Computed values

barium scandium rhodium fluoride Ba₈ScRh₇F₄₀ in P1̄, (112̄) face by r2SCAN -> surface energy 0.69 J/m2
potassium platinum antimonide KPtSb₂ in R3m, (011̄5) face by r2SCAN+rVV10 -> surface energy 0.59 J/m2
Ca₃NCl₃ in I4₁32, (100) face by r2SCAN -> surface energy 0.36 J/m2
PbSbO2I in Cmcm, (130) surface by r2SCAN+rVV10 -> surface energy 0.38 J/m2